A Ga atom (bonded to 5 O; to 6 O without the defect; 2.49 Å from the defect) at an O vacancy holding one H (charge -1; as H on metal; the missing O was bonded to 1 In and 3 Ga; nearest metals Ga at 2.0 Å, Ga at 2.2 Å, Ga at 2.5 Å, In at 2.5 Å and In at 2.9 Å) in a-InGaZnO$_4$ was studied in HSE06 on r2SCAN geometries (remark: such values missed their lab check; a learned potential made the glass; metals trap two of the electrons, and in HSE06 such forms are almost never as stable as charge +1), where its ⁷¹Ga quadrupole coupling constant (C_Q) equals 19.0 MHz.